Simulation summary

## NaBa3Cu3P3 (R3m)
r2SCAN+rVV10 results
magnetic moment: 0.00 μB/atom

## Li6LuN3 (R-3m)
DFT-HSE06 results
magnetic moment: 0.00 μB/atom

## Sc4Ge3 (I-43d)
DFT-r2SCAN results
magnetic moment: 0.00 μB/atom

## MgMnN2 (Pnma)
DFT-r2SCAN results
magnetic moment: 0.00 μB/atom

## palladium diarsenide (Pa-3)
r2SCAN+rVV10 results
magnetic moment: 0.00 μB/atom

## Cs2InBTe5 (P-1)
r2SCAN+rVV10 results
magnetic moment: 0.00 μB/atom

## Sn6SiO8 (F-43m)
DFT-r2SCAN results
magnetic moment: 0.00 μB/atom

## Ba4RuO5 (Immm)
SCAN results
remark: the magnetic order is undecided
magnetic moment: 0.20 μB/atom